gas-phase reaction GaH3(OMe2) → GaH3 + Me2O by CCSD(T)//PBE0-D3(BJ) → BDE at 298 K 67.8 kJ mol⁻¹
gas-phase reaction ScCl2(NMe2) → ScCl2 + NMe2 by r²SCAN-D4//PBE0-D3(BJ) (remark: not checked against measurements) → BDE at 298 K 361.0 kJ mol⁻¹
the gas-phase reaction AlMe2(CH2Ph) → AlMe2 + CH2Ph by r²SCAN-D4//PBE0-D3(BJ) (remark: not checked against measurements) → BDE at 298 K 268.9 kJ mol⁻¹
gas-phase reaction AlH3(NCMe) → AlH3 + MeCN, NCMe: acetonitrile by r²SCAN-D4//PBE0-D3(BJ) (remark: this method missed its lab check) → BDE at 298 K 95.6 kJ mol⁻¹
the gas-phase reaction Sb(tBu)Cl2 → SbCl2 + tBu by ωB97M(2)//PBE0-D3(BJ) → BDE at 298 K 231.8 kJ mol⁻¹
gas-phase reaction Si(SiH3)F3 → Si(SiH3)F2 + F by PBE0-D3(BJ) → BDE at 298 K 637.1 kJ mol⁻¹, ΔS_rxn at 298 K and 1 bar 156 J/(mol K)
gas-phase reaction Li(NEtMe) → Li + NEtMe by ωB97M-V//PBE0-D3(BJ) (remark: not checked against measurements) → BDE at 298 K 247.9 kJ mol⁻¹, reaction free energy at 298 K and 1 bar 211 kJ mol⁻¹, reaction free energy at 500 K and 1 bar 185 kJ mol⁻¹, reaction free energy at 700 K and 1 bar 161 kJ mol⁻¹
gas-phase reaction PbF2 → PbF + F by r²SCAN-D4//PBE0-D3(BJ) (remark: spin-orbit coupling is treated only roughly) → BDE at 298 K 434.8 kJ mol⁻¹
gas-phase reaction SbMe2(OMe) → SbMe2 + OMe by ωB97M-V//PBE0-D3(BJ) (remark: not checked against measurements) → BDE at 298 K 283.9 kJ mol⁻¹, reaction free energy at 298 K and 1 bar 237 kJ mol⁻¹, reaction free energy at 500 K and 1 bar 204 kJ mol⁻¹, reaction free energy at 700 K and 1 bar 172 kJ mol⁻¹
gas-phase reaction SnMe(OMe)3 → Sn(OMe)3 + Me by CCSD(T)//PBE0-D3(BJ) → BDE at 298 K 290.9 kJ mol⁻¹
gas-phase reaction BeF2 → BeF + F by ωB97M-V//PBE0-D3(BJ) (remark: not checked against measurements) → BDE at 298 K 697.1 kJ mol⁻¹, reaction free energy at 298 K and 1 bar 656 kJ mol⁻¹, reaction free energy at 500 K and 1 bar 628 kJ mol⁻¹, reaction free energy at 700 K and 1 bar 601 kJ mol⁻¹
the gas-phase reaction GaCl2(OMe) → GaCl2 + OMe by CCSD(T)//PBE0-D3(BJ) (remark: not checked against measurements) → BDE at 298 K 368.9 kJ mol⁻¹
gas-phase reaction HfI4 → HfI3 + I by CCSD(T)//PBE0-D3(BJ) (remark: not checked against measurements) → BDE at 298 K 358.5 kJ mol⁻¹
gas-phase reaction TeCl2 → TeCl + Cl by CCSD(T)//PBE0-D3(BJ) (remark: spin-orbit coupling is treated only roughly) → BDE at 298 K 240.7 kJ mol⁻¹
gas-phase reaction BHMe2 → BHMe + Me by ωB97M-V//PBE0-D3(BJ) (remark: not checked against measurements) → BDE at 298 K 444.6 kJ mol⁻¹, reaction free energy at 298 K and 1 bar 399 kJ mol⁻¹, reaction free energy at 500 K and 1 bar 366 kJ mol⁻¹, reaction free energy at 700 K and 1 bar 333 kJ mol⁻¹
the gas-phase reaction NbF4(NCO) → NbF4 + NCO by CCSD(T)//PBE0-D3(BJ) (remark: not checked against measurements) → BDE at 298 K 370.0 kJ mol⁻¹
gas-phase reaction GaMe(NMe2)2 → GaMe(NMe2) + NMe2 by ωB97M-V//PBE0-D3(BJ) (remark: not checked against measurements) → BDE at 298 K 311.8 kJ mol⁻¹, reaction free energy at 298 K and 1 bar 257 kJ mol⁻¹, reaction free energy at 500 K and 1 bar 219 kJ mol⁻¹, reaction free energy at 700 K and 1 bar 181 kJ mol⁻¹
gas-phase reaction LaCl2(SMe) → LaCl2 + SMe by r²SCAN-D4//PBE0-D3(BJ) (remark: not checked against measurements) → BDE at 298 K 357.6 kJ mol⁻¹
gas-phase reaction HfCp2Cl2 → HfCp2Cl + Cl by r²SCAN-D4//PBE0-D3(BJ) (remark: not checked against measurements) → BDE at 298 K 446.5 kJ mol⁻¹
gas-phase reaction WCl → W + Cl by ωB97M(2)//PBE0-D3(BJ) (remark: a ground state's spin is unsure) → BDE at 298 K 416.1 kJ mol⁻¹
gas-phase reaction Cu(Me-amd) → Cu + Me-amd, Me-amd: N,N'-dimethylacetamidinato by ωB97M-V//PBE0-D3(BJ) (remark: not checked against measurements) → BDE at 298 K 258.9 kJ mol⁻¹, reaction free energy at 298 K and 1 bar 222 kJ mol⁻¹, reaction free energy at 500 K and 1 bar 195 kJ mol⁻¹, reaction free energy at 700 K and 1 bar 169 kJ mol⁻¹
the gas-phase reaction ScCp2(tBu) → ScCp2 + tBu by PBE0-D3(BJ) (remark: not checked against measurements) → BDE at 298 K 184.2 kJ mol⁻¹, ΔS_rxn at 298 K and 1 bar 224 J/(mol K)
gas-phase reaction Pt(thd)2 → Pt(thd) + thd, thd: 2,2,6,6-tetramethyl-3,5-heptanedionato by r²SCAN-D4//PBE0-D3(BJ) (remark: not checked against measurements) → BDE at 298 K 491.1 kJ mol⁻¹
gas-phase reaction SbCl3(NHMe2) → SbCl3 + HNMe2 by PBE0-D3(BJ) (remark: not checked against measurements) → BDE at 298 K 60.4 kJ mol⁻¹, ΔS_rxn at 298 K and 1 bar 157 J/(mol K)
gas-phase reaction SeMeEt → SeMe + Et by CCSD(T)//PBE0-D3(BJ) → BDE at 298 K 257.8 kJ mol⁻¹
gas-phase reaction GeCl3(OtBu) → GeCl2(OtBu) + Cl by CCSD(T)//PBE0-D3(BJ) → BDE at 298 K 379.7 kJ mol⁻¹
gas-phase reaction Cu(hfac)2(SMe2) → Cu(hfac)2 + Me2S, hfac: hexafluoroacetylacetonato by ωB97M-V//PBE0-D3(BJ) (remark: this method missed its lab check) → BDE at 298 K 55.4 kJ mol⁻¹, reaction free energy at 298 K and 1 bar 11 kJ mol⁻¹, reaction free energy at 500 K and 1 bar -22 kJ mol⁻¹, reaction free energy at 700 K and 1 bar -54 kJ mol⁻¹
gas-phase reaction Ca(dmap)2 → Ca(dmap) + dmap, dmap: 1-dimethylamino-2-propoxo by CCSD(T)//PBE0-D3(BJ) (remark: not checked against measurements) → BDE at 298 K 477.2 kJ mol⁻¹
gas-phase reaction Zr(NHiPr)(NMe2)3 → Zr(NMe2)3 + NHiPr by ωB97M-V//PBE0-D3(BJ) (remark: not checked against measurements) → BDE at 298 K 399.3 kJ mol⁻¹, reaction free energy at 298 K and 1 bar 343 kJ mol⁻¹, reaction free energy at 500 K and 1 bar 301 kJ mol⁻¹, reaction free energy at 700 K and 1 bar 260 kJ mol⁻¹
gas-phase reaction GeCl3(NHEt) → GeCl3 + NHEt by PBE0-D3(BJ) (remark: not checked against measurements) → BDE at 298 K 310.0 kJ mol⁻¹, ΔS_rxn at 298 K and 1 bar 180 J/(mol K)
the gas-phase reaction SnH3 → SnH2 + H by ωB97M(2)//PBE0-D3(BJ) → BDE at 298 K 204.7 kJ mol⁻¹
gas-phase reaction BMe2(NHiPr) → BMe2 + NHiPr by CCSD(T)//PBE0-D3(BJ) (remark: not checked against measurements) → BDE at 298 K 549.4 kJ mol⁻¹